First-principles data

A neutral Pd-on-Bi antisite (Pd_{Bi}) in tetragonal Mg2PdBi (space group P4/mmm) (simulation box of 32 atoms) was studied in DFT-PBEsol, where its density of states N(E) averaged over approximately EF ± 0.4 eV equals 0.353 states/eV per atom.
Ta4NbGe3 (space group I4/mcm) was studied in DFT-PBEsol, where its density of states N(E) averaged over approximately EF ± 0.4 eV equals 0.514 states/eV per atom, its polycrystalline shear modulus in the Voigt-Reuss-Hill approximation equals 108.0 GPa, its E_VRH equals 276.4 GPa, its C11 equals 400.5 GPa, its C12 equals 139.4 GPa and its C13 equals 118.4 GPa.
Within r2SCAN+SOC, N substituting for C in Zr4C2O (space group P-1) (1 in 10) is found to have a density of states N(E) averaged over approximately EF ± 0.4 eV of 0.336 states/eV per atom.
Within HISS, tetragonal Ba2CaRuO6 (space group I4/m) (remark: not the ground state) is found to have a density of states N(E) averaged over approximately EF ± 0.4 eV of 0.006 states/eV per atom and a maximum spin magnetic moment on a single atom of 1.220 Bohr magnetons.
Within r2SCAN+D3(BJ), a neutral B interstitial in Hf5In3 (space group Cmmm) (32-atom cell) is found to have a density of states N(E) averaged over approximately EF ± 0.4 eV of 0.700 states/eV per atom.
Si substituting for Al in Sr3TaAl2O9 (space group P-3m1) (1 in 6) was studied in DFT-HSE06, where its density of states N(E) averaged over approximately EF ± 0.4 eV equals 0.268 states/eV per atom.
A neutral Tl vacancy in TlCuF3 (space group I4/mcm) (30-atom cell) was studied in optB88-vdW, where its density of states N(E) averaged over approximately EF ± 0.4 eV equals 0.280 states/eV per atom.
A neutral vacancy on the S sublattice (V_{S}) (site 5 of 6) in trigonal Sn2S3Te (space group P3m1) (simulation box of 48 atoms) was studied in HSE06+D3(BJ), where its density of states N(E) averaged over approximately EF ± 0.4 eV equals 0.156 states/eV per atom.
Within EV93, orthorhombic MgCd3Hf4Bi4 (space group Amm2) is found to have a density of states N(E) averaged over approximately EF ± 0.4 eV of 0.483 states/eV per atom.
Within r2SCAN+D3(BJ), rhombohedral TaNb2WS8 (space group R3m) is found to have a density of states N(E) averaged over approximately EF ± 0.4 eV of 0.507 states/eV per atom.
A Hg-on-Al substitution (Hg_{Al}) in tetragonal HfNb2Al2 (space group P4/mbm) (substituted fraction x = 1/12) was studied in DFT-HSE06, where its density of states N(E) averaged over approximately EF ± 0.4 eV equals 0.525 states/eV per atom.
Within DFT-PBEsol, tetragonal V14MoIr (space group P4/mmm) is found to have a density of states N(E) averaged over approximately EF ± 0.4 eV of 1.292 states/eV per atom.
A P-on-Ge substitution (P_{Ge}) (next to 1 Ge, 1 Si and 2 Sn) in monoclinic Sn2SiGe2 (space group Cm) (6.25% P-doped) was studied in HISS, where its density of states N(E) averaged over approximately EF ± 0.4 eV equals 0.153 states/eV per atom.
Within vdW-DF3-opt1, tetragonal NiAuSn4 (space group P4/mmm) is found to have a density of states N(E) averaged over approximately EF ± 0.4 eV of 0.473 states/eV per atom.
Within HISS, a Zn-on-Cu substitution (Zn_{Cu}) in cubic NiCuAl2 (space group Fm-3m) (substituted fraction x = 1/8) is found to have a density of states N(E) averaged over approximately EF ± 0.4 eV of 0.165 states/eV per atom.
Within EV93, monoclinic Ba2MgZnGe2 (space group C2/m) is found to have a density of states N(E) averaged over approximately EF ± 0.4 eV of 0.280 states/eV per atom.
Within BEEF-vdW, a Bi-on-Hf substitution (Bi_{Hf}) in monoclinic HfTaSe2Te2 (space group P2/m) (substituted fraction x = 1/4) is found to have a density of states N(E) averaged over approximately EF ± 0.4 eV of 0.419 states/eV per atom.
Within optB88-vdW, rutile VO2 (space group P42/mnm) is found to have a density of states N(E) averaged over approximately EF ± 0.4 eV of 0.541 states/eV per atom, a spin polarization P close to the Fermi level of 82.82 % and a maximum spin magnetic moment on a single atom of 1.007 Bohr magnetons.
A Mg-on-Zr substitution (Mg_{Zr}) in tetragonal ZrS (space group P4/nmm) (25% Mg-doped) was studied in DFT-r2SCAN, where its density of states N(E) averaged over approximately EF ± 0.4 eV equals 0.284 states/eV per atom.
Within r2SCAN+D3(BJ)-ATM+SOC, cubic RhAu7 (space group Fm-3m) is found to have a density of states N(E) averaged over approximately EF ± 0.4 eV of 0.561 states/eV per atom.
Within DFT-r2SCAN, Ca2IrSn8 (space group P4/mmm) is found to have a density of states N(E) averaged over approximately EF ± 0.4 eV of 0.363 states/eV per atom.
A Mn-on-Nb substitution (Mn_{Nb}) in tetragonal Ta2NbSi2 (space group P4/mbm) (substituted fraction x = 1/6) was studied in PBEsol+SOC, where its density of states N(E) averaged over approximately EF ± 0.4 eV equals 0.538 states/eV per atom, its total spin moment per cell equals 3.248 Bohr magnetons, its maximum spin magnetic moment on a single atom equals 2.889 Bohr magnetons and its highest atom-resolved orbital moment mL in absolute value equals 0.132 Bohr magnetons.
A Ga-on-Ge substitution (Ga_{Ge}) in monoclinic Cu2GeTe3 (space group Cc) (substituted fraction x = 1/6) was studied in DFT-HSE06, where its density of states N(E) averaged over approximately EF ± 0.4 eV equals 0.193 states/eV per atom.
O substituting for S (site 2 of 3) in Cr5S8 (space group C2/m) (1 in 16) was studied in DFT-HSE06 (remark: not the ground state), where its density of states N(E) averaged over approximately EF ± 0.4 eV equals 0.116 states/eV per atom, its spin polarization P close to the Fermi level equals 89.72 %, its total spin moment per cell equals 28 Bohr magnetons and its maximum spin magnetic moment on a single atom equals 3.003 Bohr magnetons.
Within r2SCAN+rVV10, Fe substituting for V (site 1 of 4) in ZrTi3V8 (space group P3m1) (1 in 24) is found to have a density of states N(E) averaged over approximately EF ± 0.4 eV of 1.653 states/eV per atom.
A Fe-on-Ru substitution (Fe_{Ru}) in cubic Ta3Ru (space group Pm-3n) (substituted fraction x = 1/8) was studied in AM05, where its density of states N(E) averaged over approximately EF ± 0.4 eV equals 0.655 states/eV per atom.
A Ba-on-Eu substitution (Ba_{Eu}) in cubic EuPt4In (space group F-43m) (substituted fraction x = 1/4) was studied in DFT-r2SCAN, where its density of states N(E) averaged over approximately EF ± 0.4 eV equals 1.136 states/eV per atom, its spin polarization P close to the Fermi level equals 68.92 %, its total spin moment per cell equals 19.99 Bohr magnetons and its maximum spin magnetic moment on a single atom equals 6.712 Bohr magnetons.
Within DFT-HSE06, rhombohedral Ag4GeSb3Te8 (space group R-3m) is found to have a density of states N(E) averaged over approximately EF ± 0.4 eV of 0.224 states/eV per atom.
Cd substituting for Ti (next to 9 Pd and 5 Ti) in Ti3Pd5 (space group P4/mmm) (8.33% Cd) was studied in DFT-HSE06, where its density of states N(E) averaged over approximately EF ± 0.4 eV equals 0.444 states/eV per atom.
Ta substituting for V (site 2 of 2) in V4MnIr5 (space group P4/mmm) (25% Ta) was studied in GAM, where its density of states N(E) averaged over approximately EF ± 0.4 eV equals 0.975 states/eV per atom, its spin polarization P close to the Fermi level equals 4.06 %, its total spin moment per cell equals 5.01 Bohr magnetons and its maximum spin magnetic moment on a single atom equals 3.914 Bohr magnetons.
A neutral vacancy on the Y sublattice (V_{Y}) in cubic Y6In2CO (space group Fm-3m) (simulation box of 30 atoms) was studied in DFT-PBEsol, where its density of states N(E) averaged over approximately EF ± 0.4 eV equals 0.385 states/eV per atom.
A Co-on-Mo substitution (Co_{Mo}) in tetragonal TaMoN (space group P4/nmm) (substituted fraction x = 1/8) was studied in DFT-PBEsol, where its density of states N(E) averaged over approximately EF ± 0.4 eV equals 0.384 states/eV per atom, its spin polarization P close to the Fermi level equals 6.27 %, its total spin moment per cell equals 1.643 Bohr magnetons and its maximum spin magnetic moment on a single atom equals 1.140 Bohr magnetons.